DFT results

At the r2SCAN + SOC level, Bi₆MnSe₁₀ in No. 166 shows an orbital moment of Mn for c-axis magnetisation of 0.012 μB and a Mn orbital moment for magnetization along the a axis of 0.012 μB.
According to r2SCAN meta-GGA, the 193Ir Mössbauer parameters of La₆RuIrPt₂ in No. 146 has a quadrupole splitting ΔE_Q of Ir of -0.65 mm/s, a principal component of the electric field gradient at the iridium site of -4.24 ×10²¹ V/m² and an EFG asymmetry parameter η at the Ir site of 0.00.
According to HSE06 + SOC, electrons in CaAl4Si2O10(OH)2 in Cc has a S (900 K, doping 1e+18 cm⁻³) of -528 uV/K, a S (900 K, doping 1e+19 cm⁻³) of -332 uV/K and a S (900 K, doping 1e+20 cm⁻³) of -150 uV/K.
According to r2SCAN + SOC, Hf₄Fe₃Ir in No. 47 has an Ir orbital moment for magnetization along [0 1 0.60] of 0.020 μB and an Ir orbital moment for magnetization along the a axis of 0.015 μB.